Simulation summary

aqueous reaction Si(NH2)3-N(SiH3)2 + H2PO4⁻ (Si–N scission, SiN_x cluster model), 3 further explicit waters, etchant at 1 mol/L, associative path
functional: LC-ωPBE-D3(BJ)/SMD//B3LYP-D4
remark: this method missed its lab check
ΔGPC relative to isolated reactants (T = 25 °C): -71.5 kJ mol⁻¹

the aqueous cleavage of the Si-Si bond of Si(OH)3-SiH2OH (a cluster model of silicon) by HF2⁻, 3 further explicit waters, etchant at 1 mol/L, associative path
functional: LC-ωPBE-D3(BJ)/SMD//B3LYP-D4
remark: this method missed its lab check
ΔGPC relative to isolated reactants (T = 25 °C): -113.2 kJ mol⁻¹

Si-Si bond cleavage in SiH2(OH)-SiH(SiH3)2 (a cluster model of silicon) by HF in aqueous solution, 3 further explicit waters, etchant at 1 mol/L, associative path
functional: r²SCAN-D4/SMD//B3LYP-D4
remark: this method missed its lab check
ΔGPC relative to isolated reactants (T = 25 °C): -79.8 kJ mol⁻¹

In–N bond cleavage in [In(OH)3–NH2]⁻ (a cluster model of InN in alkaline solution) by aqueous HF2⁻, 3 further explicit waters, etchant at 1 mol/L, a path on which the metal first binds the new group
functional: ωB97M-V/SMD//B3LYP-D4
remark: this method missed its lab check; continuum solvation is poor at so high a charge; includes the metal's uptake of water; the metal may hold too few waters
ΔGPC relative to isolated reactants (T = 25 °C): -58.8 kJ mol⁻¹

aqueous-phase Si–Cl bond scission in SiCl2(OH)-Cl by water (aided by HF), 3 further explicit waters, etchant at 1 mol/L, associative path
functional: ωB97M-V/C-PCM//B3LYP-D4
remark: this method missed its lab check
ΔGPC relative to isolated reactants (T = 25 °C): -13.0 kJ mol⁻¹

aqueous reaction Si(OH)3-N(SiH3)2 + HF2⁻ (Si–N scission, SiN_x cluster model), 3 further explicit waters, etchant at 1 mol/L, associative path
functional: DLPNO-CCSD(T)/CBS//B3LYP-D4 plus ωB97M-V/SMD solvation
remark: this method missed its lab check
ΔGPC relative to isolated reactants (T = 25 °C): -28.8 kJ mol⁻¹

Hf–O scission reaction between HF and a water-solvated hafnium silicate cluster (Hf(OH)3-OSi(OH)3), 3 further explicit waters, etchant at 1 mol/L, a path on which the metal first binds the new group
functional: PBE0-D3(BJ)/SMD//B3LYP-D4
remark: this method missed its lab check; includes the metal's uptake of water; the metal may hold too few waters; forms with a further bridge, which can be much lower, were left out
ΔGPC relative to isolated reactants (T = 25 °C): -55.5 kJ mol⁻¹

the aqueous cleavage of the Si-N bond of SiF2-NH in the ring SiF2NH(SiH2NH)2 (a cluster model of silicon nitride) by HF2⁻, 3 further explicit waters, etchant at 1 mol/L, associative path
functional: PBE0-D3(BJ)/SMD//B3LYP-D4
remark: this method missed its lab check
ΔGPC relative to isolated reactants (T = 25 °C): -57.3 kJ mol⁻¹

Si–Si bond rupture in aqueous medium with NH2O⁻ as the etching species (silicon represented by the cluster Si(OH)3–SiH3), 3 further explicit waters, etchant at 1 mol/L, associative path
functional: DLPNO-CCSD(T)/CBS//B3LYP-D4 plus ωB97M-V/SMD solvation
remark: this method missed its lab check
ΔGPC relative to isolated reactants (T = 25 °C): -117.9 kJ mol⁻¹

aqueous cleavage of the Si-O bond of Si(OH)2-O in the ring Si(OH)2O(SiH2O)4 (a cluster model of SiO2) by acid hydrolysis with H3O⁺, 3 further explicit waters, etchant at 1 mol/L, associative path
functional: ωB97M-V/C-PCM//B3LYP-D4
remark: this method missed its lab check; probably too high, as the hydronium must stay beside the bond
ΔGPC relative to isolated reactants (T = 25 °C): 61.6 kJ mol⁻¹

cleavage of the In–Sb bond by HBr in water for the InCl2(H2O)-SbH2 cluster model of InSb, 3 further explicit waters, etchant at 1 mol/L, its parts already together, a path on which the metal first binds the new group
functional: ωB97M-V/C-PCM//B3LYP-D4
remark: this method missed its lab check; includes the metal's uptake of water; the metal may hold too few waters
ΔGPC relative to isolated reactants (T = 25 °C): -9.6 kJ mol⁻¹

the aqueous cleavage of the Si-N bond of Si(NH2)3-N(SiH3)2 (a cluster model of silicon nitride) by H3PO4, 3 further explicit waters, etchant at 1 mol/L, associative path
functional: r²SCAN-D4/SMD//B3LYP-D4
remark: this method missed its lab check
ΔGPC relative to isolated reactants (T = 25 °C): -110.7 kJ mol⁻¹

HF-mediated Si–N bond breaking with H3O⁺ participation in the SiF3-NH2 cluster model of SiN_x in aqueous media, 3 further explicit waters, etchant at 1 mol/L, its parts already together, associative path
functional: DLPNO-CCSD(T)/CBS//B3LYP-D4 plus ωB97M-V/SMD solvation
remark: this method missed its lab check
ΔGPC relative to isolated reactants (T = 25 °C): -104.7 kJ mol⁻¹

aqueous Ge-O scission with F⁻ as the etching species (Ge(OH)3-OGeH3 cluster for GeO2), 3 further explicit waters, etchant at 1 mol/L, associative path
functional: ωB97M-V/SMD//B3LYP-D4
remark: this method missed its lab check
ΔGPC relative to isolated reactants (T = 25 °C): 23.9 kJ mol⁻¹

the aqueous cleavage of the Ti-O bond of Ti(OH)3-OSi(OH)3 (a cluster model of a silicate of Ti) by F⁻, 3 further explicit waters, etchant at 1 mol/L, a path on which the metal first binds the new group
functional: LC-ωPBE-D3(BJ)/SMD//B3LYP-D4
remark: this method missed its lab check; includes the metal's uptake of water; the metal may hold too few waters; forms with a further bridge, which can be much lower, were left out
ΔGPC relative to isolated reactants (T = 25 °C): 2.6 kJ mol⁻¹

cleavage of the Si–O bond by HF in water for the Si(OSiH3)(OH)F-OSiH3 cluster model of SiO2, 3 further explicit waters, etchant at 1 mol/L, associative path
functional: DLPNO-CCSD(T)/CBS//B3LYP-D4 plus ωB97M-V/SMD solvation
remark: this method missed its lab check
ΔGPC relative to isolated reactants (T = 25 °C): 23.7 kJ mol⁻¹

the aqueous cleavage of the Si-Si bond of Si(SiH3)(PH2)(OH)-SiH3 (a cluster model of silicon with phosphorus) by OH⁻, 3 further explicit waters, etchant at 1 mol/L, associative path
functional: ωB97M-V/SMD//B3LYP-D4
remark: this method missed its lab check
ΔGPC relative to isolated reactants (T = 25 °C): -107.3 kJ mol⁻¹

aqueous reaction Si(OH)3-NH2 + OH⁻ (Si–N scission, SiN_x cluster model), 1 further explicit water, etchant at 1 mol/L, associative path
functional: DLPNO-CCSD(T)/CBS//B3LYP-D4 plus ωB97M-V/SMD solvation
remark: this method missed its lab check; with so few waters the separated reactants lie too high, so the etchant seems too reactive
ΔGPC relative to isolated reactants (T = 25 °C): -66.5 kJ mol⁻¹

Si–Ge bond cleavage in SiH(SiH3)2-GeH3 (a cluster model of SiGe) by OH⁻ in aqueous solution, 3 further explicit waters, etchant at 1 mol/L, associative path
functional: PBE0-D3(BJ)/SMD//B3LYP-D4
remark: this method missed its lab check
ΔGPC relative to isolated reactants (T = 25 °C): -32.6 kJ mol⁻¹

aqueous cleavage of the Si-O bond of Si(OSi(OH)3)2F-OSi(OH)3 (a cluster model of SiO2) by HF, 3 further explicit waters, etchant at 1 mol/L, associative path
functional: ωB97M-V/C-PCM//B3LYP-D4
remark: this method missed its lab check
ΔGPC relative to isolated reactants (T = 25 °C): 16.6 kJ mol⁻¹

the aqueous cleavage of the Si-Si bond of Si(SiH3)2(OH)-SiH3 (a cluster model of silicon) by OH⁻, 3 further explicit waters, etchant at 1 mol/L, associative path
functional: DLPNO-CCSD(T)/CBS//B3LYP-D4 plus ωB97M-V/SMD solvation
remark: this method missed its lab check
ΔGPC relative to isolated reactants (T = 25 °C): -91.4 kJ mol⁻¹

the aqueous cleavage of the Ge-O bond of Ge(OGeH3)(OH)2-OGeH3 (a cluster model of GeO2) by HF, 3 further explicit waters, etchant at 1 mol/L, associative path
functional: PBE0-D3(BJ)/SMD//B3LYP-D4
remark: this method missed its lab check
ΔGPC relative to isolated reactants (T = 25 °C): 10.2 kJ mol⁻¹

the aqueous cleavage of the Si-N bond of Si(NH2)2-NH in the ring Si(NH2)2NH(SiH2NH) (a cluster model of silicon nitride) by HF, 3 further explicit waters, etchant at 1 mol/L, associative path
functional: r²SCAN-D4/SMD//B3LYP-D4
remark: this method missed its lab check
ΔGPC relative to isolated reactants (T = 25 °C): -151.7 kJ mol⁻¹

aqueous Si-Ge scission with F⁻ as the etching species (SiH(GeH3)(OH)-GeH3 cluster for SiGe), 3 further explicit waters, etchant at 1 mol/L, associative path
functional: PBE0-D3(BJ)/SMD//B3LYP-D4
remark: this method missed its lab check
ΔGPC relative to isolated reactants (T = 25 °C): -33.0 kJ mol⁻¹